Crystal; Space group; Method; Result
SnSi₂; P3m1; PET-OMAD-S (machine-learned potential); "elastic constant C44 28.59 GPa; Poisson's ratio (Hill average) 0.283; Vickers hardness (empirical estimate) 4.969 GPa; longitudinal speed of sound in a polycrystal 5.240 km/s; transverse speed of sound in a polycrystal 2.884 km/s; elastic Debye temperature 329.7 K"
VMoC; I4̄m2; PET-MAD-S 1.6 (machine-learned potential); "elastic constant C44 88.61 GPa; Poisson's ratio (Hill average) 0.297; longitudinal speed of sound in a polycrystal 6.768 km/s; transverse speed of sound in a polycrystal 3.636 km/s; elastic Debye temperature 529.9 K"